Simulation summary

When Mn on Si's site in diamond cubic Si [Fd-3m] (charge 0, spin 3/2, about C3v symmetry, nucleus: Si with 3 Si at 2.33 to 2.34 Å and 1 Mn at 2.42 Å, 2.42 Å from the atom with the most spin) is calculated with PBEsol on HSE06 geometries (remark: may be spin-contaminated; the isotropic part lacks core polarization), the isotropic hyperfine constant a(²⁹Si) is 16.3 MHz and the anisotropic HF interaction constant b for ²⁹Si (defined by A∥ = a + 2b) is -2.55 MHz.
We ran r2SCAN on a boron–nitrogen defect pair (B_Al–N_i) in wurtzite AlN [P63mc] (ground-state configuration in each charge state) (remark: not checked against measurements) and found that its (-1/0) defect level above the top of the valence band is 2.16 eV, its pressure derivative of the (0/-1) level position above the valence-band maximum is 3 meV/GPa and its pressure coefficient of the (0/-1) transition level relative to the conduction band, as depth below the CBM is 40 meV/GPa.
We ran optB88-vdW//rev-vdW-DF2 on SiF2* → SiF* + F* on Si-terminated C54-TiSi2(111) (17.6 preadsorbed Si/nm²) (in-plane cell area 1.36 nm²) (remark: the same calculation in rev-vdW-DF2 missed its lab check on clean surfaces' barriers; the surface itself rearranges; the layer rearranges into a lower form than its reference; the layer has a lower arrangement that the search missed; the barrier may be far too high, as the path may not begin at the reactant's lowest pose; the search may have missed a lower arrangement of the layer) and found that its forward barrier Ea,fwd, referenced to the adsorbed reactant is 1.51 eV and its ETS − E(separately adsorbed products) is 1.31 eV.
We ran RPBE//PBE0-D3(BJ) on the gas-phase reaction CH3C(CH3)NH → CH3CNH + CH3 and found that its enthalpy of reaction at 298 K is 325.3 kJ mol⁻¹.
When Ni substituting for Si at the (101) twin boundary in MnP-type NiSi (one antisite atom per 1.01 nm²) is calculated with PBEsol (remark: not checked against measurements; the fracture surfaces are metastable), the Rice-Wang embrittlement energy per antisite atom, negative if embrittling, antisite atom left where cleavage leaves it is -0.50 eV.
When P substituting for Al at the metastable form of the coincidence interface of IrAl(110) with O-terminated α-quartz SiO2(0001) (one solute atom per 1.27 nm², matched at 10:6 surface cells, rotated by 0°, SiO2 strained by 1.4% and -0.6%) is calculated with r2SCAN (remark: not checked against measurements; an idealized interface, with no sites tried inside the SiO2; the partner has distorted; the clean interface may be only metastable; the host has moments that may be an artifact; the conductor would break within itself first; the fracture surfaces are metastable; the bare oxygen-rich face may have a lower form), the free surface segregation energy, bulk IrAl substitutional site → IrAl fracture surface (negative when surface-bound) is -5.12 eV.
When C2H2 on Al/Ni-terminated NiAl(110) is calculated with r2SCAN+rVV10//rev-vdW-DF2 (remark: the same calculation in rev-vdW-DF2 missed its lab check), the energy of adsorption (negative = exothermic) is -2.46 eV and the ΔE_form (ref. CH4(g) and H2(g)) is 2.45 eV.
When one CO2 molecule in non-crystalline silicon oxycarbide containing 9 atom % C but no H (simulation cell Si42C10O64) (energetically preferred site in one glass model, centered 2.9 Å from the nearest atom of the unperturbed network, closest approach C–O at 2.88 Å, guest at rest) is calculated with r2SCAN+rVV10 (remark: the glass is a bond-switching model; for the intact gas, which may also react with the glass), the total Bader charge of the molecule is -0.01 e, the largest bond distance within the molecule is 1.174 Å, the maximum host-atom displacement is 0.20 Å and the glass strain energy is 0.01 eV.
We ran RPBE//r2SCAN+rVV10 on the reaction BH3(g) → BH2* + H* (dissociative adsorption; BH2 goes to the Si atom and H to the Ge atom) at the two atoms of one dimer (bare Si and bare Ge) on bare Si0.5Ge0.5(001)-2×1 surface, epitaxially strained to silicon (−2.0%) (A = 2.36 nm² per surface cell) (remark: not checked against measurements; one random arrangement of the alloy) and found that its adsorption energy before reaction (negative if bound) is -1.23 eV and its energy change on going from the separated reactants to the product is -1.20 eV.
We ran rev-vdW-DF2 on a 4-atom copper nucleus on the clean GaAs(110) surface (adsorption only, no surface reaction) (remark: the same calculation in r2SCAN+rVV10 missed its lab check; an atom lies within the surface; rests on an intact structure that is metastable against reacting with the surface; the flat form isn't level) and found that its energy of the heaped or upright form less the flat-lying form is -0.06 eV.
When a Σ17 (334)/[1-10] symmetrical tilt boundary in FCC Cu is calculated with RPBE (remark: not checked against measurements; a lower structure may exist; may depend on the cell's size), the work of separation (W_sep) is 1.98 J/m2.
We ran transition-state theory on PBE0-D3(BJ) on the gas-phase reaction Te(OiPr)2 → TeH(OiPr) + Me2CO (remark: not checked against measurements) and found that its log10 of the high-pressure-limit rate constant in s⁻¹ at 200 °C is -5.2, its log10 of the high-pressure-limit rate constant in s⁻¹ at 300 °C is -1.9 and its log10 of the high-pressure-limit rate constant in s⁻¹ at 400 °C is 0.5.